SrZnHgAl2 [Cmcm] was studied in PET-OMAD-S (machine-learned potential), where its speed of sound (shear waves, polycrystal) equals 2.170 km s⁻¹ and its θ_D^el equals 259.5 K.
Within DFT (PBEsol), Ba4SrAu2S7O [Cm] (+1.5% biaxial strain in the (100) plane) (remark: without LO-TO splitting) is found to have a highest-frequency Γ mode without LO–TO splitting of 479 1/cm.
Within PET-MAD-S 1.6 (machine-learned potential), CaTlSbBr2F4 [C2] is found to have a heat of formation of -2.4 eV atom⁻¹.
Mg2PbSiP4 [I-4] was studied in mTASK, where its hole effective mass (harmonic mean over directions) equals 0.429 m₀.
Within PBE0, LiCaCoH6 [F-43m] is found to have a calculated band gap of 5.2 eV.
Mg2SiTe4 [I-42m] was studied in r2SCAN meta-GGA, where its calculated band gap equals 1.9 eV.
ZnZr3 [Cmcm] was studied in DFT (PBEsol), where its volume equals 20 Å^3/atom.
Ta2Si3C4Ge [I-4m2] was studied in MS-PBEl, where its volume equals 14 Å^3/atom.
Within HSE06 hybrid DFT, VRh [Cmmm] (+0.8% uniaxial strain along [001]) is found to have a mean density of states in a window of roughly ±0.2 eV centred on E_F of 0.216 states/eV per atom, an average v_F of 4.595 10⁵ m/s, an E(ε) − E(0) of 0.908 meV per atom and a longitudinal stress in uniaxial tension (+) or compression (−) of 2.875 GPa.
RbInI2 [C2/c] was studied in r2SCAN meta-GGA, where its heat of formation equals -1.2 eV atom⁻¹.
Within r2SCAN meta-GGA, TiCoAl [I4mm] is found to have a volume of 13 Å^3/atom.
LaIBr2 [Cmc21] was studied in optB88-vdW (remark: without LO-TO splitting), where its highest-frequency Γ mode without LO–TO splitting equals 165 1/cm.
Within SevenNet-l3i5 (machine-learned potential), BaGeF4 [P4/mmm] is found to have a minimum optical phonon frequency ω_min at the Γ point (imaginary modes negative) of -242.8 1/cm.
Within GW (G₀W₀@HSE06), Ga3BP4 [R3m] (+1% uniaxial strain along [0001]) is found to have a calculated band gap of 1.9 eV.
Within HSE06+D3(BJ), Cd4Br5Cl3 [Pm] is found to have a bulk modulus B of 23 GPa.
Within DFT (PBEsol), PbGe2 [P-3m1] is found to have a bulk modulus B of 47 GPa.